Simulation summary

* CsRbSnBr6 (110) [F-43m, No. 216], t_film = 3.9 Å: PBE+D3(BJ) ionization potential 6.17 eV
* CrCo3O8 [R-3m, No. 166], 2D slab, 2 layers thick: PBE+D3(BJ) mean distance to the nearest neighbour 1.875 Å, height between the outermost atoms 6.441 Å, mean spacing of the layers 4.525 Å
* Hf4TiSe10 [C2/m], Bi substituting for Hf (site 2 of 2), 12.5% Bi: PBE+D3(BJ) (remark: doubtful) density of states within about 0.4 eV of the Fermi level 0.170 states/eV per atom
* AuCd-type MoIr (100), t_film = 11.1 Å: DFT (r2SCAN) density of states within about 0.2 eV of the Fermi level 0.823 states/eV per atom
* TiSiC2 [P3m1, No. 156], In_Si defect (site 3 of 3), with 16.7% indium: PBE0 (remark: doubtful) net spin moment of the cell 0.000 μB, largest spin moment on one atom 0.000 μB
* Ru3IrNi2Al6 [P4mm, No. 99], neutral V_Al defect (next to 6 Al, 2 Ir, 2 Ni and 4 Ru), 24-atom supercell, referenced to the pure elements: DFT-PBE (remark: doubtful: it includes the strain energy of another functional's geometry) formation energy 3.51 eV
* In2AlNAs2 [Imm2, No. 44]: SevenNet-0 (machine-learned potential) (remark: doubtful: it relaxed to a cell whose proportions differ from the given one's by over 8%) volume 21.9 Å³ per atom
* Pt2AgZn [Pmmm], neutral H interstitial, under +1% of biaxial strain in the (100) plane ({100} on the underlying tetragonal axes), 32-atom cell: DFT-PBEsol density of states within about 0.4 eV of the Fermi level 0.343 states/eV per atom
* SnMgO2 [P21/m, No. 11], neutral V_Sn defect, 32-atom supercell, referenced to the pure elements: DFT (r2SCAN) formation energy 3.78 eV
* Li2NbBiO6 [R-3, No. 148]: HSE06@PBE calculated smallest direct gap 3.140 eV
* Mg2SnGeN4 [Pc, No. 7]: HSE06@PBE calculated band gap 2.98 eV
* pyrite-type osmium diselenide (001), t_film = 5.9 Å: PW91 (remark: doubtful: it includes the strain energy of another functional's geometry) surface energy 1.10 J/m²